Calculated properties

formula, symmetry, case, functional, remark, result
rutile (titania), -, "Li_i defect, in the growth that favours it most, with chemical potentials relative to the elements of -1.84 eV for Li", r²SCAN with HSE06 band edges, a lower state may be missing; not checked against measurements, energy of formation for net charge +1 with the electron chemical potential at the VBM -2.46 eV; midgap formation energy -0.77 eV
polar orthorhombic hafnium dioxide, Pca2_1, "Bi_Hf defect, in the growth that favours it most, with chemical potentials relative to the elements of -1.56 eV for Bi and -9.15 eV for Hf", r²SCAN with HSE06 band edges, not checked against measurements, energy of formation for net charge +1 with the electron chemical potential at the VBM -0.39 eV; energy of formation for net charge 0 with the electron chemical potential at the VBM 1.55 eV; energy of formation for net charge -1 with the electron chemical potential at the VBM 3.46 eV; midgap formation energy 0.41 eV
ZnInGaO4 (IGZO), R3m, "Nb_Zn defect, in the growth that favours it most, with chemical potentials relative to the elements of -2.75 eV for Nb and -0.21 eV for Zn", r²SCAN with HSE06 band edges + a polaron self-interaction correction, not checked against measurements, energy of formation for net charge +2 with the electron chemical potential at the VBM -4.67 eV
γ-InSe, R3m, "interstitial Mg, in the growth that favours it most, with chemical potentials relative to the elements of -1.64 eV for Mg", r²SCAN+rVV10 with HSE06 band edges + a hydrogenic model with r²SCAN's band mass, a lower state may be missing; not checked against measurements, energy of formation for net charge +1 with the electron chemical potential at the VBM 0.88 eV
WO3, P21/c, "interstitial K, in the growth that favours it most, with chemical potentials relative to the elements of -3.17 eV for K", r²SCAN with HSE06 band edges + a hydrogenic model with r²SCAN's band mass, a lower state may be missing; not checked against measurements, energy of formation for net charge 0 with the electron chemical potential at the VBM 1.48 eV
m-zirconium oxide, -, "C_O defect, on the 4e site with 3 Zr + 1 O neighbours at a mean 2.21 Å, in the growth that favours it most, with chemical potentials relative to the elements of 0 eV for C and -4.62 eV for O", r²SCAN with HSE06 band edges, an unsure finite-size correction; not checked against measurements, energy of formation for net charge +6 with the electron chemical potential at the VBM -11.37 eV; energy of formation for net charge +5 with the electron chemical potential at the VBM -8.56 eV; energy of formation for net charge +4 with the electron chemical potential at the VBM -6.87 eV
InSb (indium(III) antimonide), -, "Ta_In defect, in the growth that favours it most, with chemical potentials relative to the elements of -0.26 eV for Ta and -0.23 eV for In", r²SCAN+rVV10 with HSE06 band edges, an unsure finite-size correction; not checked against measurements, energy of formation for net charge +2 with the electron chemical potential at the VBM 2.39 eV; energy of formation for net charge +1 with the electron chemical potential at the VBM 2.42 eV; energy of formation for net charge 0 with the electron chemical potential at the VBM 2.63 eV; energy of formation for net charge -1 with the electron chemical potential at the VBM 3.67 eV; midgap formation energy 2.60 eV
MgO, Fm-3m, "interstitial P, in the growth that favours it most, with chemical potentials relative to the elements of 0 eV for P", r²SCAN with HSE06 band edges, a lower state may be missing; the guest may have taken a host atom's site; not checked against measurements, energy of formation for net charge -3 with the electron chemical potential at the VBM 26.33 eV
zincblende GeSi, F-43m, "Ta_i defect, in the growth that favours it most, with chemical potentials relative to the elements of -1.38 eV for Ta", r²SCAN with HSE06 band edges, a lower state may be missing; not checked against measurements, energy of formation for net charge +2 with the electron chemical potential at the VBM 4.17 eV; energy of formation for net charge +1 with the electron chemical potential at the VBM 4.35 eV; energy of formation for net charge 0 with the electron chemical potential at the VBM 4.85 eV; energy of formation for net charge -1 with the electron chemical potential at the VBM 5.79 eV; midgap formation energy 4.85 eV
cadmoselite (cadmium(II) selenide), -, "Y_Cd defect, in the growth that favours it most, with chemical potentials relative to the elements of -3.31 eV for Y and 0 eV for Cd", r²SCAN+rVV10 with HSE06 band edges + a hydrogenic model with r²SCAN's band mass, not checked against measurements, energy of formation for net charge 0 with the electron chemical potential at the VBM 1.06 eV
ScAl7N8, Cm, "Ru on Sc's site, an ordered alloy, in the growth that favours it most, with chemical potentials relative to the elements of 0 eV for Ru and -3.33 eV for Sc", r²SCAN with HSE06 band edges, the host itself is unstable; the chemical potentials are unsure; the defect may not keep this charge in a larger cell; an unsure finite-size correction; not checked against measurements, energy of formation for net charge +4 with the electron chemical potential at the VBM -1.27 eV
zincblende aluminium phosphide, F-43m, "Ta_i defect, in the growth that favours it most, with chemical potentials relative to the elements of -0.79 eV for Ta", r²SCAN with HSE06 band edges, a lower state may be missing; not checked against measurements, energy of formation for net charge +2 with the electron chemical potential at the VBM 1.71 eV; energy of formation for net charge +1 with the electron chemical potential at the VBM 3.03 eV; energy of formation for net charge 0 with the electron chemical potential at the VBM 4.86 eV; energy of formation for net charge -1 with the electron chemical potential at the VBM 7.20 eV; midgap formation energy 3.99 eV
rhombohedral Sb2Te3, R-3m, "Si on Sb's site, in the growth that favours it most, with chemical potentials relative to the elements of -0.02 eV for Si and 0 eV for Sb", r²SCAN+rVV10 with HSE06 band edges + a hydrogenic model with r²SCAN's band mass, an unsure finite-size correction; not checked against measurements, energy of formation for net charge 0 with the electron chemical potential at the VBM 0.85 eV
YAl3N4, Cm, "W_Al defect, an ordered alloy, on the 2a site with 4 N neighbours at a mean 1.96 Å, in the growth that favours it most, with chemical potentials relative to the elements of 0 eV for W and -2.17 eV for Al", r²SCAN with HSE06 band edges, the host itself is unstable; the chemical potentials are unsure; an unsure finite-size correction; not checked against measurements, energy of formation for net charge +3 with the electron chemical potential at the VBM -4.87 eV; energy of formation for net charge -3 with the electron chemical potential at the VBM 13.75 eV
LiNbO3-type lithium metatantalate, -, "P_i defect, in the growth that favours it most, with chemical potentials relative to the elements of -0.16 eV for P", r²SCAN with HSE06 band edges, a lower state may be missing; not checked against measurements, energy of formation for net charge -3 with the electron chemical potential at the VBM 18.61 eV
4H-SiC, P63mc, "Er on C's site, on the 2a site with 4 Si neighbours at a mean 1.89 Å, with chemical potentials relative to the elements of 0 eV for Er and 0 eV for C", r²SCAN with HSE06 band edges, not converged with the cell's size; the guest's 4f shell is frozen; not checked against measurements, energy of formation for net charge +2 with the electron chemical potential at the VBM 5.98 eV; energy of formation for net charge +1 with the electron chemical potential at the VBM 8.06 eV; energy of formation for net charge 0 with the electron chemical potential at the VBM 10.71 eV; energy of formation for net charge -1 with the electron chemical potential at the VBM 13.29 eV; midgap formation energy 9.12 eV
cubic Y2O3, Ia-3, "H on O's site, in the growth that favours it most, with chemical potentials relative to the elements of -1.21 eV for H and -6.46 eV for O", r²SCAN with HSE06 band edges, not checked against measurements, energy of formation for net charge +1 with the electron chemical potential at the VBM -3.97 eV; energy of formation for net charge -1 with the electron chemical potential at the VBM 5.83 eV; energy of formation for net charge -2 with the electron chemical potential at the VBM 11.56 eV; energy of formation for net charge -3 with the electron chemical potential at the VBM 17.87 eV; midgap formation energy -1.14 eV
GaAl7N8, Cm, "B_i defect, an ordered alloy, with the pure elements as reservoirs", HSE, a lower state may be missing; not checked against measurements, energy of formation for net charge -1 with the electron chemical potential at the VBM 10.06 eV
InAs (indium(III) arsenide), -, "Li_In defect, in the growth that favours it most, with chemical potentials relative to the elements of -1.14 eV for Li and -0.72 eV for In", r²SCAN+rVV10 with HSE06 band edges + a hydrogenic model with r²SCAN's band mass, not checked against measurements, energy of formation for net charge 0 with the electron chemical potential at the VBM 2.07 eV; energy of formation for net charge -1 with the electron chemical potential at the VBM 2.09 eV
ordered In0.125Al0.875N, "Cm, No. 8", "Er-for-In substitution, ordered alloy phase, chemical potential of erbium set to 0 eV and of indium to 0 eV, measured from their elemental values", r²SCAN with HSE06 band edges, the guest's 4f shell is frozen; not checked against measurements, energy of formation for net charge 0 with the electron chemical potential at the VBM -2.23 eV; midgap formation energy -2.23 eV
In3AlAs4, P-43m, "Zn_i defect, an ordered alloy, in the growth that favours it most, with chemical potentials relative to the elements of 0 eV for Zn", r²SCAN+rVV10 with HSE06 band edges, a lower state may be missing; not checked against measurements, energy of formation for net charge +2 with the electron chemical potential at the VBM 0.03 eV; midgap formation energy 1.06 eV
α-aluminium oxide, -, "Ta_Al defect, in the growth that favours it most, with chemical potentials relative to the elements of -0.03 eV for Ta and -1.7 eV for Al", r²SCAN with HSE06 band edges, not checked against measurements, energy of formation for net charge +2 with the electron chemical potential at the VBM -6.23 eV; energy of formation for net charge +1 with the electron chemical potential at the VBM -1.71 eV; energy of formation for net charge 0 with the electron chemical potential at the VBM 3.89 eV; energy of formation for net charge -1 with the electron chemical potential at the VBM 10.74 eV; energy of formation for net charge -2 with the electron chemical potential at the VBM 18.60 eV; energy of formation for net charge -3 with the electron chemical potential at the VBM 27.11 eV
CuAu-ordered GaAlAs2, P-4m2, "Er on Ga's site, an ordered alloy, in the growth that favours it most, with chemical potentials relative to the elements of -2.62 eV for Er and 0 eV for Ga", r²SCAN with HSE06 band edges, the guest's 4f shell is frozen; not checked against measurements, energy of formation for net charge 0 with the electron chemical potential at the VBM 2.01 eV; midgap formation energy 2.01 eV
h-boron nitride, -, "Bi_B defect, in the growth that favours it most, with chemical potentials relative to the elements of 0 eV for Bi and -1.77 eV for B", r²SCAN+rVV10 with HSE06 band edges, not converged with the cell's size; an unsure finite-size correction; not checked against measurements, energy of formation for net charge -3 with the electron chemical potential at the VBM 21.39 eV